compound  space group  method  result
Pd₃Cd  Pm3̄m  r2SCAN  cell volume per atom 15.9 Å³/atom
TiP4  Cmmm  HSE06+D3(BJ)  near-Fermi-level density of states (DOS, window half-width ≈ 0.4 eV) 0.309 states/eV per atom; Hill-averaged shear modulus GH 88.05 GPa; Young's modulus E in the Hill approximation 214.7 GPa; Γ-point frequency of the computational cell's topmost phonon branch 472.0 cm-1; Voigt-Reuss-Hill Poisson ratio ν_VRH 0.220